DFT results

## Sc$_2$ZrS$_3$ (space group P6$_3$/mmc, no. 194)
r²SCAN results
lattice constant a: 3.601 angstrom
cell length c: 18.96 angstrom

## PdFeCl$_4$ (space group I-4, no. 82)
r²SCAN results
lattice constant a: 6.971 angstrom
cell length c: 6.410 angstrom

## In2GaSe3 (space group C2/m), Hg substituting for In (next to 1 In and 3 Se), 1 in 12
r²SCAN+D3(BJ) results
lattice constant a: 11.13 angstrom
lattice constant b: 3.995 angstrom
cell length c: 14.92 angstrom
avg. dopant–NN distance (4 neighbors): 2.740 angstrom
relative variation of the volume per atom: 0.571 %

## MoRuNi, slab model of the (010) surface, about 8 Å thick (on the ordered crystal's own axes)
PBEsol results
lattice constant a: 4.593 angstrom
lattice constant b: 4.607 angstrom
average nearest-neighbor distance: 2.507 angstrom
thickness d from the bottommost to the topmost atom: 6.229 angstrom

## CaH$_2$ZnSiO$_5$ (space group Cc, no. 9), $\mathrm{N_{O}}$ defect (site 5 of 5), 1 in 20
r²SCAN results
lattice constant a: 5.149 angstrom
lattice constant b: 15.94 angstrom
cell length c: 5.406 angstrom
avg. dopant–NN distance (2 neighbors): 1.759 angstrom
relative variation of the volume per atom: 1.044 %

## Mg$_3$RuPd$_2$Ge$_3$ (space group P-62m, no. 189)
r²SCAN results
lattice constant a: 7.213 angstrom
cell length c: 3.210 angstrom
theoretical density: 6.942 g/cm^3
average nearest-neighbor distance: 2.639 angstrom
mean bond length at the Ge site for 4-fold coordination: 2.596 angstrom

## Si$_2$CGe (space group C2, no. 5)
r²SCAN results
lattice constant a: 10.83 angstrom
lattice constant b: 4.907 angstrom
cell length c: 7.064 angstrom
theoretical density: 3.919 g/cm^3
average nearest-neighbor distance: 2.033 angstrom
β (conventional cell): 107.5 °

## ordered InP$_{0.8}$Sb$_{0.2}$ (space group I-4m2, no. 119), $\mathrm{S_{P}}$ defect (site 2 of 2), 12.5% S
r²SCAN results
lattice constant a: 4.299 angstrom
cell length c: 30.17 angstrom
avg. dopant–NN distance (4 neighbors): 2.652 angstrom
relative variation of the volume per atom: 1.545 %

## MgIn$_8$ (space group I4/mmm, no. 139)
r²SCAN results
lattice constant a: 9.652 angstrom
cell length c: 4.932 angstrom

## Hf2TiNi (space group P4/mmm), Zr substituting for Hf, 1 in 16
r²SCAN results
lattice constant a: 3.223 angstrom
cell length c: 6.835 angstrom
avg. dopant–NN distance (13 neighbors): 2.987 angstrom
relative variation of the volume per atom: 0.741 %

## ordered Ga$_{0.4}$Al$_{0.6}$N (space group I4/mmm, no. 139)
HSE06 results
lattice constant a: 2.904 angstrom
cell length c: 20.56 angstrom
theoretical density: 5.565 g/cm^3
average nearest-neighbor distance: 2.032 angstrom
shortest interatomic distance: 1.999 angstrom

## WAlO4 (space group Cmmm), Na substituting for W, 1 in 4
r²SCAN results
lattice constant a: 6.355 angstrom
lattice constant b: 6.559 angstrom
cell length c: 2.950 angstrom
avg. dopant–NN distance (6 neighbors): 2.158 angstrom
relative variation of the volume per atom: 3.122 %

## monocalcium aluminate (space group P2$_1$/m, no. 11), $\mathrm{Ta_{Ca}}$ defect, 1 in 4
HSE06 results
lattice constant a: 5.528 angstrom
lattice constant b: 3.733 angstrom
cell length c: 7.059 angstrom
avg. dopant–NN distance (7 neighbors): 2.372 angstrom
relative variation of the volume per atom: -1.352 %

## Co2Ga2Sn (space group P-3m1)
r²SCAN results
lattice constant a: 4.184 angstrom
cell length c: 4.871 angstrom

## Sr2MnZnO2S2 (space group Cm), Ga substituting for Zn, 1 in 4
r²SCAN results
lattice constant a: 6.900 angstrom
lattice constant b: 3.980 angstrom
cell length c: 11.46 angstrom
d$_{avg}$ (doped site to nearest atom): 1.845 angstrom
relative variation of the volume per atom: 0.924 %

## Ta$_5$W$_2$CN$_6$ (space group P3m1, no. 156), $\mathrm{Ti_{W}}$ defect (site 2 of 2), 16.7% Ti
r²SCAN results
lattice constant a: 2.934 angstrom
cell length c: 20.01 angstrom
avg. dopant–NN distance (6 neighbors): 2.182 angstrom
relative variation of the volume per atom: -0.383 %

## BaZrAs2O8 (space group P-3), Ge substituting for As, 1 in 6
r²SCAN results
lattice constant a: 5.367 angstrom
cell length c: 7.578 angstrom
avg. dopant–NN distance (4 neighbors): 1.745 angstrom
relative variation of the volume per atom: 0.482 %

## CsLi$_2$YBr$_6$ (space group P1, no. 1), $\mathrm{Cd_{Li}}$ defect (site 2 of 2), 1 in 6
HSE06 results
lattice constant a: 7.285 angstrom
lattice constant b: 7.757 angstrom
cell length c: 8.075 angstrom
avg. dopant–NN distance (4 neighbors): 2.969 angstrom
relative variation of the volume per atom: 2.371 %

## Ba$_4$AsSe$_2$Cl (space group P2/m, no. 10), $\mathrm{Te_{As}}$ defect, 1 in 4
r²SCAN results
lattice constant a: 8.093 angstrom
lattice constant b: 4.727 angstrom
cell length c: 8.147 angstrom
avg. dopant–NN distance (6 neighbors): 3.430 angstrom
relative variation of the volume per atom: 0.485 %

## 2H-vanadium diselenide (space group P6$_3$/mmc, no. 194)
rVV10 results
lattice constant a: 3.392 angstrom
cell length c: 12.59 angstrom
theoretical density: 5.531 g/cm^3
average nearest-neighbor distance: 2.530 angstrom
average layer-to-layer distance: 6.295 angstrom

## Ba3Sb2O (space group Pbam), Si substituting for Sb (site 1 of 2), 1 in 16
r²SCAN results
lattice constant a: 12.51 angstrom
lattice constant b: 12.77 angstrom
cell length c: 5.112 angstrom
d$_{avg}$ (doped site to nearest atom): 2.625 angstrom
relative variation of the volume per atom: -0.653 %

## MgCd$_2$Zn$_3$O$_6$ (space group Pm, no. 6), $\mathrm{Hg_{Cd}}$ defect (site 1 of 2), 1 in 4
r²SCAN results
lattice constant a: 5.710 angstrom
lattice constant b: 3.307 angstrom
cell length c: 8.399 angstrom
avg. dopant–NN distance (4 neighbors): 2.228 angstrom
relative variation of the volume per atom: 0.422 %

## BaAu$_2$SiSe$_4$ (space group I222, no. 23), $\mathrm{Sb_{Si}}$ defect, 1 in 4
r²SCAN results
lattice constant a: 6.658 angstrom
lattice constant b: 8.163 angstrom
cell length c: 8.389 angstrom
avg. dopant–NN distance (4 neighbors): 2.653 angstrom
relative variation of the volume per atom: 2.333 %

## bromellite (beryllia), $\mathrm{Ge_{Be}}$ defect, 1 in 36
HSE06 results
lattice constant a: 2.705 angstrom
cell length c: 4.431 angstrom
avg. dopant–NN distance (4 neighbors): 2.021 angstrom
relative variation of the volume per atom: 3.115 %